Calculated properties

| compound | symmetry | system | functional | remark | result | measured |
|---|---|---|---|---|---|---|
| Zr₂PbC MAX phase | - | - | r²SCAN | - | cell length a 3.408 Å; cell parameter along the c axis 14.85 Å; density 8.929 g/cm3; mean nearest-neighbour (NN) spacing 2.530 Å | a = 3.38, c = 14.66 Å (MAX phase), density = 9.2 g/cm³ (M2AX (211 MAX phase), theoretical density from lattice parameters) |
| NbWZr₂S₈ | P3m1, #156 | - | r2SCAN+D3(BJ) | - | volume per atom 20.5 Å³/atom | - |
| GdCN₂F | Cmcm, #63 | - | GGA-PBEsol | - | volume per atom 11.8 Å³/atom | - |
| Sr₅Bi₂OS | P4/mmm, #123 | - | r²SCAN | - | orientationally averaged effective hole mass (harmonic average) 0.229 m_0; Hill shear modulus 28.88 GPa; Hill-averaged Young's modulus 70.59 GPa; elastic stiffness c11 85.69 GPa; elastic stiffness c12 18.30 GPa | - |
| W3Ru2Ni | P4/mmm | - | r²SCAN | - | volume per atom 14.2 Å³/atom | - |
| Pu₂Co | P-62m, #189 | +2.4% isotropic strain within the (0001) plane | CHGNet 0.3.0 (machine-learned potential) | - | total energy per atom referenced to zero strain 4.650 meV per atom; average in-plane normal stress (+ tensile, − compressive) 1.315 GPa | - |
| YIrSi3 | I4mm | - | optB88-vdW | doubtful: it includes the strain energy of another functional's geometry | ΔE_f -0.73 eV per atom | - |
| CuInSn₂O₆ | R3, #146 | ε_[0001] = -3%, uniaxial | r²SCAN | - | cell length a 5.440 Å; cell parameter along the c axis 14.29 Å; density 6.960 g/cm3; mean nearest-neighbour (NN) spacing 2.047 Å; smallest first-neighbour distance of tin 2.033 Å; maximum first-shell Sn–neighbour separation r_max 2.135 Å | - |
| SrSiF₆ | R-3, #148 | - | SevenNet-0 (machine-learned potential) | - | ΔE_f -3.47 eV per atom | - |
| SrAg₂GeS₂Se₂ | P2₁2₁2, #18 | - | GGA-PBEsol | - | energy difference ΔE with respect to the C2 ordered configuration 1.221 meV per atom | - |
| ordered LaRh₂Ga₀.₅Al₁.₅ | P-4m2, #115 | - | PET-OMat-S (machine-learned potential) | - | Hill shear modulus 26.21 GPa; Hill-averaged Young's modulus 72.81 GPa; elastic stiffness c11 154.8 GPa; elastic stiffness c12 84.52 GPa; elastic stiffness c13 86.97 GPa; elastic stiffness c33 156.0 GPa | - |
| Pd₃Sn | Fm-3m, #225 | - | GGA-PBEsol | - | N(E) within ~0.2 eV of E_F 0.422 states/eV per atom; Fermi velocity averaged over the Fermi surface 8.278 10⁵ m/s | - |
| Mn₆PtPd | Fm-3m, #225 | - | GGA-PBEsol | - | net spin moment 0.34 Bohr magnetons per atom | - |
| SnGa₄S₇ | Pc, #7 | +1% isotropic strain within the (001) plane | r²SCAN | - | maximum first-shell Ga–neighbour separation r_max 2.351 Å; lattice strain perpendicular to the (001) planes -0.378 % | - |
| CO₂-I | - | - | HSE06+D3 | - | electron effective mass m* 0.71 m_0 | - |
| ordered Hf₀.₅Zr₀.₅CoPtZn | P-4m2, #115 | lattice fixed to that of HfZrCo₂Ni₂Zn₂ | HSE | - | N(E) within ~0.2 eV of E_F 0.223 states/eV per atom; spin polarisation near the Fermi level 94.00 %; maximum site-projected spin moment 1.516 Bohr magnetons | - |